First-principles data

[r²SCAN ΔSCF on r²SCAN+rVV10 geometries] pristine surface of amorphous Al2O3, Cl atom (in Cl3Ti; bonded to Ti, and to Al of the surface) of reacted TiCl4 (split into Cl3Ti (on Al and O) and Cl (on Al)), surface coverage 0.90 nm⁻² (remark: its lab check passed, but had no case like this; one small patch, and a learned potential made the glass; other products may be lower): core-level Cl 2p3/2 binding energy (from the vacuum level of the adsorbate-free surface, calibrated to one measured line) = 205.85 eV
[r²SCAN ΔSCF on r²SCAN+rVV10 geometries] MgO(100) (clean surface), Cl atom (bonded to Mg of the surface) of reacted SiMe3Cl (split into C3H9Si (on O) and Cl (on Mg)), surface coverage 0.71 nm⁻² (remark: its lab check passed, but had no case like this; other products may be lower): core-level Cl 2p3/2 binding energy (from the vacuum level of the adsorbate-free surface, calibrated to one measured line) = 201.14 eV
[HSE06 ΔSCF on r²SCAN+rVV10 geometries] hydroxylated wz-ZnO(0001) (5.6 μ-OH nm⁻²), Cl atom (bonded to Zn of the surface; accepting an H bond from O) of reacted SiCl4 (split into Cl3Si (on O) and Cl (on Zn)), surface coverage 0.92 nm⁻² (remark: its lab check passed, but had no case like this; the slab has an unscreened polarization field; the slab's own field lowers the top's lines by roughly 0.2 eV against the substrate's; other products may be lower): core-level Cl 2p3/2 binding energy (from the vacuum level of the adsorbate-free surface, calibrated to one measured line) = 201.21 eV
[HSE06 ΔSCF on r²SCAN+rVV10 geometries] (111)-oriented bixbyite In2O3 with a bare surface, Cl atom (bonded to 3 In of the surface) of reacted MoO2Cl2 (split into ClMoO2 (on In and O) and Cl (on In)), surface coverage 0.56 nm⁻² (remark: its lab check passed, but had no case like this; other products may be lower): core-level Cl 2p3/2 binding energy (from the vacuum level of the adsorbate-free surface, calibrated to one measured line) = 204.31 eV
[PBEsol ΔSCF on r²SCAN+rVV10 geometries] clean W(110), Cl atom (bonded to 3 W of the surface) of the adsorbed product of the step MoO2Cl2 → MoO2Cl* + Cl*, surface coverage 0.88 nm⁻² (remark: its lab check passed, but had no case like this; the product may have lower forms): core-level Cl 2p3/2 binding energy (from the Fermi level, calibrated to one measured line) = 199.62 eV
[r²SCAN ΔSCF on r²SCAN+rVV10 geometries] clean Cu(111), Cl atom (bonded to 3 Cu of the surface; one of 2 alike) of reacted SO2Cl2 (split into O2S (on Cu) and 2 × Cl (on Cu)), surface coverage 1.14 nm⁻² (remark: its lab check passed, but had no case like this; other products may be lower): core-level Cl 2p3/2 binding energy (from the Fermi level, calibrated to one measured line) = 198.33 eV
[r²SCAN ΔSCF on r²SCAN+rVV10 geometries] bare anatase TiO2(101), Cl atom (bonded to Mo) of intact adsorbed MoO2Cl2, coverage 0.86 per nm² (remark: its lab check passed, but had no case like this; partly dissociated, with a bond stretched by over 18%): core-level Cl 2p3/2 binding energy (from the vacuum level of the adsorbate-free surface, calibrated to one measured line) = 204.39 eV
[PBEsol ΔSCF on r²SCAN+rVV10 geometries] clean Si(100)-p(2×2) with buckled dimers, Cl atom (bonded to Si of the surface) of reacted TaCl5 (split into Cl4Ta (on Si) and Cl (on Si)), surface coverage 0.85 nm⁻² (remark: its lab check passed, but had no case like this; other products may be lower): core-level Cl 2p3/2 binding energy (from the vacuum level of the adsorbate-free surface, calibrated to one measured line) = 203.91 eV
[r²SCAN ΔSCF on r²SCAN+rVV10 geometries] clean Ru(0001), Cl atom (bonded to 3 Ru of the surface) of reacted WOCl4 (split into Cl3OW (on Ru) and Cl (on Ru)), surface coverage 0.99 nm⁻² (remark: its lab check passed, but had no case like this; other products may be lower): core-level Cl 2p3/2 binding energy (from the Fermi level, calibrated to one measured line) = 198.86 eV
[r²SCAN ΔSCF on r²SCAN+rVV10 geometries] amorphous SiO2 surface with Si-CH3 species at an areal density of 4.1 nm⁻², Cl atom (in ClF, which has no bond to the surface; bonded to F) of reacted ClF3 (split into ClF (with no bond to the surface), CH3F (with CH3 from the slab, with no bond to the surface) and F (on Si)), surface coverage 0.69 nm⁻² (remark: its lab check passed, but had no case like this; one small patch, and a learned potential made the glass; other products may be lower; less sure, as electrons probably drifted into a level that the hole pulls down; a charge-transfer final state, so the main line may lie higher): core-level Cl 2p3/2 binding energy (from the vacuum level of the adsorbate-free surface, calibrated to one measured line) = 206.63 eV
[PBEsol ΔSCF on r²SCAN+rVV10 geometries] clean Ir(111), Cl atom (in Cl2Ga; bonded to Ga, and to Ir of the surface) of reacted GaCl3 (split into Cl2Ga (on Ir) and Cl (on Ir)), surface coverage 0.98 nm⁻² (remark: its lab check passed, but had no case like this; other products may be lower): core-level Cl 2p3/2 binding energy (from the Fermi level, calibrated to one measured line) = 198.06 eV
[r²SCAN ΔSCF on r²SCAN+rVV10 geometries] bare β-Si3N4(0001), Cl atom (bonded to Si of the surface) of reacted SiCl4 (split into Cl3Si (on N and Si) and Cl (on Si)), coverage 0.67 per nm² (remark: its lab check passed, but had no case like this; the surface is metastable, as it has a lower form; other products may be lower): core-level Cl 2p3/2 binding energy (from the vacuum level of the adsorbate-free surface, calibrated to one measured line) = 204.96 eV
[r²SCAN ΔSCF on r²SCAN+rVV10 geometries] OH-terminated m-ZrO2(-111) (4.5 bridging OH nm⁻²), Cl atom (bonded to Zr of the surface; accepting an H bond from O; one of 2 alike) of reacted SiH2Cl2 (split into SiH2 (on O) and 2 × Cl (on Zr)), surface coverage 0.75 nm⁻² (remark: its lab check passed, but had no case like this; other products may be lower): core-level Cl 2p3/2 binding energy (from the vacuum level of the adsorbate-free surface, calibrated to one measured line) = 202.25 eV
[HSE06 ΔSCF on r²SCAN+rVV10 geometries] AlN(10-10) (clean surface), Cl atom (bonded to Al of the surface) of reacted HCl (split into Cl (on Al) and H (on N)), surface coverage 1.08 nm⁻² (remark: its lab check passed, but had no case like this; other products may be lower): core-level Cl 2p3/2 binding energy (from the vacuum level of the adsorbate-free surface, calibrated to one measured line) = 203.32 eV
[RPBE ΔSCF on r²SCAN+rVV10 geometries] gaseous chlorodimethylaluminium (AlMe2Cl), Cl atom (bonded to Al), free gas-phase molecule (remark: its lab check passed, but lacked some of these elements): core-level Cl 2p3/2 binding energy (from the vacuum level, calibrated to one measured line) = 205.29 eV, core-level Cl 2p3/2 binding-energy shift (relative to Cl bonded to H in gaseous HCl) = -2.10 eV
[PBEsol ΔSCF on r²SCAN+rVV10 geometries] clean Mo(110), Cl atom (bonded to Si, and to Mo of the surface; one of 3 alike) of intact adsorbed SiHCl3, surface coverage 0.89 nm⁻² (remark: its lab check passed, but had no case like this; at best metastable, as a reacted form is lower): core-level Cl 2p3/2 binding energy (from the Fermi level, calibrated to one measured line) = 200.78 eV
[PBEsol ΔSCF on r²SCAN+rVV10 geometries] aminated m-HfO2(001) (3.8 μ-NH2 nm⁻², 3.8 μ-OH nm⁻²), Cl atom (in Cl3Hf; bonded to Hf; accepting an H bond from N; one of 2 alike) of the adsorbed product of the step N-H* + HfCl4 → N-HfCl3* + HCl, surface coverage 0.95 nm⁻² (remark: its lab check passed, but had no case like this; the surface is metastable, as it has a lower form; the product may have lower forms): core-level Cl 2p3/2 binding energy (from the vacuum level of the adsorbate-free surface, calibrated to one measured line) = 202.73 eV
[HSE06 ΔSCF on r²SCAN+rVV10 geometries] a-InGaZnO4 with OH coverage of 6.9 nm⁻², Cl atom (in AlClHO; bonded to Al) of the adsorbed product of the step O-AlCl2* + H2O → O-AlCl(OH)* + HCl (earlier: AlCl3 monomer binds at O-H and loses Cl as HCl), surface coverage 0.86 nm⁻² (remark: its lab check passed, but had no case like this; one small patch, and a learned potential made the glass; the surface is metastable, as it has a lower form; the product may have lower forms): core-level Cl 2p3/2 binding energy (from the vacuum level of the adsorbate-free surface, calibrated to one measured line) = 203.57 eV
[PBEsol ΔSCF on r²SCAN+rVV10 geometries] NiAl(110) (clean surface), Cl atom (bonded to Mo) of intact adsorbed MoOCl4, surface coverage 1.08 nm⁻² (remark: its lab check passed, but had no case like this; may be in another magnetic state; at best metastable, as a reacted form is lower; a charge-transfer final state, so the main line may lie higher): core-level Cl 2p3/2 binding energy (from the Fermi level, calibrated to one measured line) = 197.70 eV
[PBEsol ΔSCF on r²SCAN+rVV10 geometries] clean (010) face of orthorhombic NiSi (Pnma, shortest axis b), Cl atom (bonded to Si of the surface) of reacted SiH2Cl2 (split into ClH2Si (on Ni and Si) and Cl (on Si)), surface coverage 0.89 nm⁻² (remark: its lab check passed, but had no case like this; the thin slab distorts; the surface is metastable, as it has a lower form; other products may be lower): core-level Cl 2p3/2 binding energy (from the Fermi level, calibrated to one measured line) = 198.78 eV
[r²SCAN ΔSCF on r²SCAN+rVV10 geometries] 4H-SiC(0001) surface with each topmost Si atom capped by one H atom, Cl atom (in ClMoO2; bonded to Mo) of the adsorbed product of the step Si-H* + MoO2Cl2 → Si-MoO2Cl* + HCl, surface coverage 1.02 nm⁻² (remark: its lab check passed, but had no case like this; the product may have lower forms): core-level Cl 2p3/2 binding energy (from the vacuum level of the adsorbate-free surface, calibrated to one measured line) = 204.45 eV
[HSE06 ΔSCF on r²SCAN+rVV10 geometries] GaN(0001), with OH on three in four of the top Ga atoms and H2O on the rest, Cl atom (in ClMoO2; bonded to Mo; accepting an H bond from O) of the adsorbed product of the step O-H* + MoO2Cl2 → O-MoO2Cl* + HCl, coverage 0.95 per nm² (remark: its lab check passed, but had no case like this; the slab has an unscreened polarization field; the surface is metastable, as it has a lower form; the slab's own field lowers the top's lines by roughly 0.2 eV against the substrate's; the product may have lower forms): core-level Cl 2p3/2 binding energy (from the vacuum level of the adsorbate-free surface, calibrated to one measured line) = 203.08 eV
[HSE06 ΔSCF on r²SCAN+rVV10 geometries] gaseous dichlorodioxomolybdenum (MoO2Cl2), Cl atom (bonded to Mo; one of 2 alike), free gas-phase molecule (remark: its lab check passed, but lacked some of these elements): core-level Cl 2p3/2 binding energy (from the vacuum level, calibrated to one measured line) = 206.59 eV, core-level Cl 2p3/2 binding-energy shift (relative to Cl bonded to H in gaseous HCl) = -0.80 eV
[r²SCAN ΔSCF on r²SCAN+rVV10 geometries] clean Al(111), Cl atom (bonded to Al, and to Al of the surface) of intact adsorbed AlMe2Cl, surface coverage 0.91 nm⁻² (remark: its lab check passed, but had no case like this): core-level Cl 2p3/2 binding energy (from the Fermi level, calibrated to one measured line) = 199.25 eV